r2SCAN predicts that GaHfSe (P4/nmm) (remark: metallic, and in good metals electrons carry most of the heat) has an electronic heat conductivity λ_e at 300 K by the Wiedemann–Franz–Lorenz law of 28 W m⁻¹ K⁻¹, a B/G of 2.11, a longitudinal sound velocity of 4.42 km s⁻¹, a transverse sound velocity of 2.38 km s⁻¹, a mean acoustic wave velocity of 2.66 km s⁻¹, a θ_D of 297 K and a κ_ph,min of 0.72 W m⁻¹ K⁻¹.

r²SCAN+rVV10 predicts that SrRuP (P4/nmm) (remark: metallic, and in good metals electrons carry most of the heat) has an electronic part of the thermal conductivity (WF law, r2SCAN, 300 K) of 22 W m⁻¹ K⁻¹, a B/G of 1.44, a longitudinal sound velocity of 4.25 km s⁻¹, a transverse sound velocity of 2.55 km s⁻¹, a mean acoustic wave velocity of 2.82 km s⁻¹, a θ_D of 291 K and a κ_ph,min of 0.62 W m⁻¹ K⁻¹.

r2SCAN predicts that SrMgTiPt2 (I-4m2) (remark: metallic, and in good metals electrons carry most of the heat) has an electronic heat conductivity λ_e at 300 K by the Wiedemann–Franz–Lorenz law of 14 W m⁻¹ K⁻¹, a B/G of 3.20, a longitudinal sound velocity of 3.92 km s⁻¹, a transverse sound velocity of 1.84 km s⁻¹, a mean acoustic wave velocity of 2.07 km s⁻¹, a θ_D of 223 K and a κ_ph,min of 0.55 W m⁻¹ K⁻¹.

r2SCAN gives DyAl (Pbcm) (remark: metallic, and in good metals electrons carry most of the heat) an electronic heat conductivity λ_e at 300 K by the Wiedemann–Franz–Lorenz law of 10 W m⁻¹ K⁻¹, a B/G of 1.43, a longitudinal sound velocity of 4.42 km s⁻¹, a transverse sound velocity of 2.66 km s⁻¹, a mean acoustic wave velocity of 2.94 km s⁻¹, a θ_D of 308 K and a κ_ph,min of 0.67 W m⁻¹ K⁻¹.

r2SCAN gives Ta5As4 (I4/m) (remark: metallic, and in good metals electrons carry most of the heat) an electronic heat conductivity λ_e at 300 K by the Wiedemann–Franz–Lorenz law of 15 W m⁻¹ K⁻¹, a B/G of 1.73, a longitudinal sound velocity of 4.51 km s⁻¹, a transverse sound velocity of 2.58 km s⁻¹, a mean acoustic wave velocity of 2.86 km s⁻¹, a θ_D of 322 K and a κ_ph,min of 0.77 W m⁻¹ K⁻¹.

r2SCAN predicts that Er2Mg3Ru (P4/mmm) (remark: metallic, and in good metals electrons carry most of the heat) has an electronic heat conductivity λ_e at 300 K by the Wiedemann–Franz–Lorenz law of 77 W m⁻¹ K⁻¹, a B/G of 1.61, a longitudinal sound velocity of 4.03 km s⁻¹, a transverse sound velocity of 2.35 km s⁻¹, a mean acoustic wave velocity of 2.61 km s⁻¹, a θ_D of 273 K and a κ_ph,min of 0.60 W m⁻¹ K⁻¹.

r2SCAN gives Sc4IrZn3 (P4/mmm) (remark: metallic, and in good metals electrons carry most of the heat) an electronic thermal conductivity at 300 K from the Wiedemann–Franz law (PBEsol) of 20 W m⁻¹ K⁻¹, a B/G of 1.98, a longitudinal sound velocity of 5.05 km s⁻¹, a transverse sound velocity of 2.77 km s⁻¹, a mean acoustic wave velocity of 3.09 km s⁻¹, a θ_D of 352 K and a κ_ph,min of 0.86 W m⁻¹ K⁻¹.

r2SCAN predicts that CaBe2Ge2 (P4/nmm) (remark: metallic, and in good metals electrons carry most of the heat) has an electronic heat conductivity λ_e at 300 K by the Wiedemann–Franz–Lorenz law of 61 W m⁻¹ K⁻¹, a B/G of 1.38, a longitudinal sound velocity of 6.07 km s⁻¹, a transverse sound velocity of 3.69 km s⁻¹, a mean acoustic wave velocity of 4.07 km s⁻¹, a θ_D of 483 K and a κ_ph,min of 1.2 W m⁻¹ K⁻¹.

r2SCAN predicts that Mg2InN (R-3m) (remark: metallic, and in good metals electrons carry most of the heat) has an electronic heat conductivity λ_e at 300 K by the Wiedemann–Franz–Lorenz law of 24 W m⁻¹ K⁻¹, a B/G of 1.90, a longitudinal sound velocity of 5.12 km s⁻¹, a transverse sound velocity of 2.85 km s⁻¹, a mean acoustic wave velocity of 3.17 km s⁻¹, a θ_D of 367 K and a κ_ph,min of 0.91 W m⁻¹ K⁻¹.

r2SCAN predicts that LaRh2Zn2B (P4/mmm) (remark: metallic, and in good metals electrons carry most of the heat) has an electronic heat conductivity λ_e at 300 K by the Wiedemann–Franz–Lorenz law of 36 W m⁻¹ K⁻¹, a B/G of 1.65, a longitudinal sound velocity of 5.43 km s⁻¹, a transverse sound velocity of 3.14 km s⁻¹, a mean acoustic wave velocity of 3.49 km s⁻¹, a θ_D of 409 K and a κ_ph,min of 1.0 W m⁻¹ K⁻¹.

r2SCAN gives Ca2RuRhGe2 (P-4m2) (remark: metallic, and in good metals electrons carry most of the heat) an electronic thermal conductivity at 300 K from the Wiedemann–Franz law (PBEsol) of 17 W m⁻¹ K⁻¹, a B/G of 1.60, a longitudinal sound velocity of 4.91 km s⁻¹, a transverse sound velocity of 2.87 km s⁻¹, a mean acoustic wave velocity of 3.18 km s⁻¹, a θ_D of 347 K and a κ_ph,min of 0.80 W m⁻¹ K⁻¹.

r2SCAN predicts that La2ScZrP4 (P2/m) (remark: metallic, and in good metals electrons carry most of the heat) has an electronic heat conductivity λ_e at 300 K by the Wiedemann–Franz–Lorenz law of 36 W m⁻¹ K⁻¹, a B/G of 1.60, a longitudinal sound velocity of 6.00 km s⁻¹, a transverse sound velocity of 3.50 km s⁻¹, a mean acoustic wave velocity of 3.88 km s⁻¹, a θ_D of 408 K and a κ_ph,min of 0.90 W m⁻¹ K⁻¹.

r2SCAN gives SrSi (Pnma) (remark: metallic, and in good metals electrons carry most of the heat) an electronic thermal conductivity at 300 K from the Wiedemann–Franz law (PBEsol) of 19 W m⁻¹ K⁻¹, a B/G of 1.32, a longitudinal sound velocity of 5.24 km s⁻¹, a transverse sound velocity of 3.22 km s⁻¹, a mean acoustic wave velocity of 3.56 km s⁻¹, a θ_D of 350 K and a κ_ph,min of 0.71 W m⁻¹ K⁻¹.

r2SCAN gives SrCa2Al (P4/mmm) (remark: metallic, and in good metals electrons carry most of the heat) an electronic heat conductivity λ_e at 300 K by the Wiedemann–Franz–Lorenz law of 29 W m⁻¹ K⁻¹, a B/G of 1.46, a longitudinal sound velocity of 4.35 km s⁻¹, a transverse sound velocity of 2.61 km s⁻¹, a mean acoustic wave velocity of 2.88 km s⁻¹, a θ_D of 258 K and a κ_ph,min of 0.48 W m⁻¹ K⁻¹.

r2SCAN predicts that Y4Ru3Zn (P4/mmm) (remark: metallic, and in good metals electrons carry most of the heat) has an electronic heat conductivity λ_e at 300 K by the Wiedemann–Franz–Lorenz law of 57 W m⁻¹ K⁻¹, a B/G of 2.18, a longitudinal sound velocity of 4.75 km s⁻¹, a transverse sound velocity of 2.54 km s⁻¹, a mean acoustic wave velocity of 2.83 km s⁻¹, a θ_D of 310 K and a κ_ph,min of 0.74 W m⁻¹ K⁻¹.

r2SCAN predicts that SrCaCuGa (Amm2) (remark: metallic, and in good metals electrons carry most of the heat) has an electronic heat conductivity λ_e at 300 K by the Wiedemann–Franz–Lorenz law of 22 W m⁻¹ K⁻¹, a B/G of 2.44, a longitudinal sound velocity of 3.74 km s⁻¹, a transverse sound velocity of 1.93 km s⁻¹, a mean acoustic wave velocity of 2.16 km s⁻¹, a θ_D of 213 K and a κ_ph,min of 0.46 W m⁻¹ K⁻¹.